Compound	Space group	System	Functional	Remark	Surface energy [J/m2]
Mg4LaIr2	No. 136	(1 0 0) slab, 8.4 Å thin film	BEEF-vdW	doubtful: it includes the strain energy of another functional's geometry	1.3
MoGe2	P6222	(0001) surface, 9.0 Å film	TPSS	doubtful: it includes the strain energy of another functional's geometry	1.6